Calculated properties

Task: estimate the r2SCAN meta-GGA result for an O atom (bonded to 3 In and 1 Zn; to 2 In and 2 Zn without the defect; 3.10 Å from the defect) at interstitial H (charge -1; as H on metal; nearest metals Zn at 1.7 Å, In at 1.9 Å, Zn at 2.9 Å, Zn at 3.4 Å and Ga at 3.5 Å) in amorphous 2:1:3 indium-gallium-zinc oxide (remark: not checked against measurements; a learned potential made the glass; usually not the lowest form at this charge; includes a lasting rearrangement of the glass; without the cell's charged background, about 0.2 eV higher per unit of positive charge; with the core hole its sign may differ).
Answer: initial-state chemical shift of the O 1s binding energy from its mean in the defect-free film -0.47 eV and change in the atom's initial-state O 1s binding energy on introducing the defect -0.11 eV

Q: What does ωB97X-D3(BJ) give for the protolysis transition state (RhF6 + HN(CH3)2 → Rh(N(CH3)2)F5 + HF, gas phase) (doublet pathway) (remark: spin-contaminated)?
A: The Rh-F distance (breaking bond) is 2.56 angstrom, the Mayer bond order of the scissile rhodium–fluorine bond is 0.21, the H-N distance (breaking bond) is 1.56 angstrom, the Mayer bond order of the scissile hydrogen–nitrogen bond is 0.12, the forming Rh–N bond length is 2.64 angstrom and the MBO(Rh···N) for the bond being formed is 0.25.

Q: What does DD-PBE0 on HSE06 geometries give for a substitutional Ti impurity at the Mg site in rock-salt magnesium oxide (charge +1, spin 1/2, about D4h symmetry, nucleus: Ti with 6 O at 2.01 to 2.09 Å, part of the defect and with the most spin)?
A: The atomic spin population (Voronoi partitioning) is 0.895 electrons.

Task: estimate the transition-state theory with Eckart tunneling on ωB97M-V//ωB97X-D3(BJ) result for the vapor-phase conversion of SnCl2 and Al(C2H5)3 into Sn(C2H5)Cl and Al(C2H5)2Cl by exchange of ligands (remark: not checked against measurements; in ωB97M-V at 300 °C it's limited by collisions, so only an upper bound; overstated, as the saddle lies below the reactants).
Answer: log10(k_∞/k_coll) at 100 °C 0.0, log10(k_∞/k_coll) at 200 °C 0.0, log10(k_∞/k_coll) at 300 °C -0.3 and log10(k_∞/k_coll) at 400 °C -1.0

Q: What does G0W0@ωB97X-D3(BJ)//ωB97X-D3(BJ) give for gaseous P(vinyl) (name: vinylphosphorus) (remark: not checked against measurements)?
A: The ionization energy of occupied level 8, counted from the highest, degenerate levels grouped is 25.6 eV.

Task: estimate the r2SCAN+rVV10 result for the Ir(001)/PbTiO3(001)/SrRuO3(001) capacitor, listed top to bottom, with SrO-ended SrRuO3 and tetragonal P4mm PbTiO3, in short circuit (17 cation planes ending in TiO2, cubic perovskite SrRuO3 and fcc Ir electrodes coherently matched to the film, abrupt single-domain model, P pointing from the top interface toward the bottom) (remark: the same calculation in HSE06 missed its lab check; carriers spilled into the film in r2SCAN+rVV10, so barriers and fields reflect a pinned band edge, not the interface).
Answer: electron Schottky barrier height with polarization pointing away from the interface 0.56 eV, φ_Bn at the interface where P points from the film into the electrode -0.37 eV, Φ_p (P pointing away from the interface) 1.45 eV and Φ_p (P pointing toward the interface) 2.38 eV

Task: estimate the dielectric-dependent r2SCAN hybrid on r2SCAN geometries result for a vacant zinc site at a threading dislocation of mixed edge and screw character (Burgers vector a+c) in zinc oxide (No. 186) (b = 1/3⟨11-23⟩, line direction [0001], slip plane (1-100), lowest-energy core found, one defect every 10.4 Å along the line) (remark: the same calculation in r2SCAN missed its lab check in Si; may not be converged with the cell's size).
Answer: defect–dislocation binding energy at midgap E_F, q = 0 at the core and q = -2 in the bulk, positive for attraction 2.86 eV

Q: What does harmonic transition-state theory on rev-vdW-DF2 give for the surface reaction between Al(CH3)2* and WBr5* giving Al(CH3)2Br* and WBr4* on tungsten (110) (remark: this method missed its lab check on barriers; the saddle is mainly another motion than the bond's breaking; a reactant or product has no intact minimum; further bonds break past the saddle)?
A: The common logarithm of the rate constant of the forward reaction in s⁻¹ per site, at 200 °C and unit coverages is 10.7, the common logarithm of the rate constant of the forward reaction in s⁻¹ per site, at 300 °C and unit coverages is 10.9 and the common logarithm of the rate constant of the forward reaction in s⁻¹ per site, at 400 °C and unit coverages is 11.1.